DFT results

* elemental manganese (Mn) [P63/mmc], (0001)-oriented surface, 9.9-Å-thick slab: r2SCAN mean nearest-neighbour (NN) spacing 2.378 Å, separation of the film's two opposite outermost atomic planes 7.826 Å, shortest interatomic distance 2.357 Å
* Tl5Br4I [C2/m], (110) surface, 8.9 Å film: HSE06 mean nearest-neighbour (NN) spacing 3.126 Å, separation of the film's two opposite outermost atomic planes 8.075 Å, shortest interatomic distance 2.999 Å